r²SCAN predicts that orthorhombic NiPd5Au6 (Immm) has a per-atom electron population of the occupied Ni(3d) states of 8.7, a centroid of the occupied Ni 3d PDOS (E_F = 0) of -1.72 eV, a per-atom electron population of the occupied Pd(4d) states of 9.4, a centroid of the occupied Pd 4d PDOS (E_F = 0) of -2.11 eV, a per-atom electron population of the occupied Au(5d) states of 9.7 and a centroid of the occupied Au 5d PDOS (E_F = 0) of -4.15 eV.

r²SCAN predicts that orthorhombic Mg6PtAu2 (Immm) has a reflectance trough wavelength of 550 nm and a reflectance at the dip minimum of 75 %.

r2SCAN + spin-orbit coupling gives Sc2Mn3Ir (C2/m) a magnetocrystalline anisotropy coefficient of 5.63 MJ/m³, a magnetocrystalline anisotropy energy of 1.1 meV per magnetic atom, a magnetocrystalline anisotropy field μ₀H_A of 51 T, a magnetic hardness parameter κ of 9.63, a theoretical (BH)_max of 15 kJ/m³ and a μ₀M_spin of 0.28 T.

r2SCAN+rVV10 predicts that triclinic CaSb2F12 (P-1) has an average Bader volume per Ca atom of 11.9 Å3, an average Bader volume per Sb atom of 8.2 Å3 and an average Bader volume per F atom of 15.3 Å3.

r²SCAN predicts that MnNiCu14 (Amm2) has a per-atom electron population of the occupied Mn(3d) states of 5.6, a centroid of the occupied Mn 3d PDOS (E_F = 0) of -3.31 eV, a per-atom electron population of the occupied Ni(3d) states of 9.0, a centroid of the occupied Ni 3d PDOS (E_F = 0) of -1.66 eV, a per-atom electron population of the occupied Cu(3d) states of 9.8 and a centroid of the occupied Cu 3d PDOS (E_F = 0) of -3.06 eV.

r²SCAN predicts that Hf2ZrIr (P4/mmm) has an average partial charge on hafnium by Bader partitioning of 0.86 e, an average partial charge on zirconium by Bader partitioning of 0.37 e and an average partial charge on iridium by Bader partitioning of -2.02 e.

r²SCAN predicts that orthorhombic LiNb3O8 (Cmcm) (remark: elastically unstable) has an elastic stiffness constant C44 of 29.9 GPa, an elastic stiffness constant C55 of 20.6 GPa and an elastic stiffness constant C66 of -4.3 GPa.

r2SCAN+rVV10 predicts that C20H12FeN8Pt (P-1) has a Pugh ratio (K/G) of 2.00, a compressional wave velocity of 4.50 km s⁻¹, a sound velocity v_T (shear mode) of 2.46 km s⁻¹, a mean sound velocity v_m of 2.75 km s⁻¹, a Debye temperature of 370 K and an amorphous limit of the lattice thermal conductivity of 1.1 W/mK.